Computed values

Compound	Theory	Remark	log10(k_f/s⁻¹) at 200 °C, per site at unit coverages	log10(k_f/s⁻¹) at 300 °C, per site at unit coverages	log10(k_f/s⁻¹) at 400 °C, per site at unit coverages	log10(k_rev/s⁻¹) at 300 °C, per site at unit coverages
the reaction cyclo[C(CC)CHCHCHCHCH]* + O* → cyclo[C(CC)CCHCHCHCH]* + OH* on Mo(111)	harmonic transition-state theory on optB88-vdW//rev-vdW-DF2	the same calculation in rev-vdW-DF2 missed its lab check on barriers	1.3	3.4	4.8	5.5